Simulation summary

Crystal & Space group & System & Theory & Remark & Result \\
\hline
cerussite (PbCO$_{3}$) & #62 & Bi atom occupying a Pb lattice site & r²SCAN with HSE06 band edges & further charges may be stable & emission linewidth at 300 K for hole capture by the 0 charge state 0.78 eV \\
ZnBe2S3 & Fdd2 & Cr on Zn's site & r²SCAN with HSE06 band edges & - & emission linewidth at 300 K for hole capture by the -1 charge state 0.33 eV \\
tetragonal Ag$_{2}$MgSnS$_{4}$ & #82 & S vacancy & r²SCAN with HSE06 band edges & further charges may be stable & emission FWHM at 300 K for electron capture in charge state +1 0.42 eV \\
orthorhombic Sr$_{3}$TeS$_{2}$ & #71 & F atom occupying a Te lattice site & r²SCAN+rVV10 with HSE06 band edges & - & emission linewidth at 300 K for hole capture by the 0 charge state 0.52 eV \\
monoclinic Hf$_{3}$SnO$_{8}$ & #3 & Hf self-interstitial & r²SCAN with HSE06 band edges & further charges may be stable & emission linewidth at 300 K for hole capture by the +2 charge state 0.68 eV \\
orthorhombic KCuS & #62 & F atom occupying a S lattice site & r²SCAN+rVV10 with HSE06 band edges & - & emission linewidth at 300 K for hole capture by the 0 charge state 0.51 eV \\
monoclinic MgZnSe$_{2}$ & #8 & Zn antisite on the Se site, Wyckoff position 2a (0.93, 0, 0.32) & r²SCAN+rVV10 with HSE06 band edges & further charges may be stable & emission linewidth at 300 K for hole capture by the 0 charge state 0.49 eV \\
hexagonal La$_{2}$O$_{3}$ & #164 & O vacancy, Wyckoff position 2d (1/3, 2/3, 0.65) & DFT-HSE06 & further charges may be stable & emission linewidth at 300 K for hole capture by the +1 charge state 0.62 eV \\
orthorhombic Li$_{2}$GeO$_{3}$ & #36 & Cr atom occupying a Li lattice site & r²SCAN with HSE06 band edges & further charges may be stable & emission FWHM at 300 K for electron capture in charge state +2 0.74 eV \\
delafossite CuScO$_{2}$ & #166 & Mg atom occupying a Cu lattice site & r²SCAN with HSE06 band edges & - & emission linewidth at 300 K for hole capture by the 0 charge state 0.42 eV \\
cubic Cd$_{7}$ZnTe$_{8}$ & #216 & Te self-interstitial & r²SCAN+rVV10 with HSE06 band edges & - & emission FWHM at 300 K for electron capture in charge state +1 0.21 eV \\
corundum-type Mg$_{4}$Ta$_{2}$O$_{9}$ & - & Ta antisite on the Mg site, Wyckoff position 4d (1/3, 2/3, 0.31) & r²SCAN with HSE06 band edges & - & emission linewidth at 300 K for hole capture by the +2 charge state 0.74 eV \\
monoclinic Li$_{4}$SeO$_{5}$ & #15 & Zn atom occupying a Li lattice site, site (0.2, 0.34, 0.15), multiplicity 8, Wyckoff letter f & r²SCAN with HSE06 band edges & further charges may be stable & emission linewidth at 300 K for hole capture by the -1 charge state 0.70 eV \\
tetragonal AgCd$_{2}$InSe$_{4}$ & #121 & vanadium atom occupying an In lattice site & r²SCAN+rVV10 with HSE06 band edges & - & emission FWHM at 300 K for electron capture in charge state +1 0.26 eV \\
monoclinic CaS$_{3}$O$_{10}$ & #14 & N atom occupying an O lattice site, 4e site (0.18, 0.65, 0.35) & r²SCAN with HSE06 band edges & - & emission FWHM at 300 K for electron capture in charge state 0 0.89 eV \\
monoclinic LiGaW$_{2}$O$_{8}$ & #13 & N atom occupying an O lattice site, 4g site at (0.39, 0.12, 0.91) & r²SCAN with HSE06 band edges & further charges may be stable & emission FWHM at 300 K for electron capture in charge state 0 0.69 eV \\
tetragonal Hf$_{3}$ZrO$_{8}$ & #121 & Co atom occupying a Hf lattice site, 4d site at (0, 0.5, 0.25) & r²SCAN with HSE06 band edges & further charges may be stable & emission FWHM at 300 K for electron capture in charge state -1 0.66 eV \\
monoclinic ZnWO$_{4}$ & - & Al atom occupying a Zn lattice site & r²SCAN with HSE06 band edges & further charges may be stable & emission linewidth at 300 K for hole capture by the 0 charge state 0.57 eV \\
orthorhombic BaLu$_{2}$O$_{4}$ & #62 & O vacancy, on the 4c site with fractional coordinates (0.07, 0.25, 0.57) & DD-RSH-CAM & further charges may be stable & emission linewidth at 300 K for hole capture by the +1 charge state 0.60 eV \\
triclinic SrY$_{2}$Si$_{3}$O$_{10}$ & #2 & Sr antisite on the Y site, Wyckoff position 2i (0.36, 0.75, 0.99) & r²SCAN with HSE06 band edges & further charges may be stable & emission FWHM at 300 K for electron capture in charge state 0 0.80 eV \\
monoclinic Rb$_{2}$Bi$_{2}$(SeO$_{3}$)$_{3}$F$_{2}$ & #8 & Cl atom occupying an O lattice site, crystallographic site 4b, atomic coordinates (0.31, 0.22, 0.04) & r²SCAN with HSE06 band edges & further charges may be stable & emission FWHM at 300 K for electron capture in charge state +1 0.75 eV \\
orthorhombic NaP & #19 & N atom occupying a P lattice site, Wyckoff position 4a (0.11, 0.56, 0.53) & r²SCAN with HSE06 band edges & - & emission linewidth at 300 K for hole capture by the -1 charge state 0.49 eV \\
monoclinic WO(P$_{2}$O$_{7}$) & #12 & H interstitial & r²SCAN+rVV10 with HSE06 band edges & further charges may be stable & emission linewidth at 300 K for hole capture by the 0 charge state 0.73 eV \\
orthorhombic ZrP$_{2}$O$_{7}$ & #58 & Li interstitial & r²SCAN with HSE06 band edges & further charges may be stable; The perfect crystal gains by a distortion that a defect or a carrier set off in another calculation, so it is probably unstable at 0 K, and these numbers are for the undistorted form & emission linewidth at 300 K for hole capture by the 0 charge state 0.82 eV \\